{"compound": "bare TiN(100) surface", "system": "CF3C2H4SH adsorbed, 1.16 nm² cell, gas at 10 Pa", "method": "transition-state theory on r²SCAN+rVV10", "remark": "not checked against measurements", "common logarithm of the fraction of sites occupied by the intact molecule at equilibrium at 250 °C, disregarding reactions": -4.9}
{"compound": "gas-phase dissociative electron attachment e⁻ + SiMe3(SH) → SiMe2(SH) + CH3⁻", "method": "PBE0-D3(BJ)//ωB97X-D3(BJ)", "remark": "not checked against measurements", "0 K thermochemical limit for the reaction [eV]": 3.79}